DFT results

* amorphous InGaZnO4 generated with a cooling rate of 270 K/ps, H atom (neighbours Zn at 1.79 Å (which has 4 O), In at 2.06 Å (4 O); nearest O at 2.43 and 2.52 Å) with the most spin in its sphere at interstitial H (charge 0; as H on metal; nearest metals Zn at 1.8 Å, In at 2.1 Å, In at 2.7 Å, Ga at 3.2 Å and In at 3.5 Å): HSE06 on r2SCAN geometries (remark: a learned potential made the glass; the structure isn't a minimum in HSE06; this form is never the stable one in HSE06) net s spin on the atom (in its PAW sphere) 0.207 electrons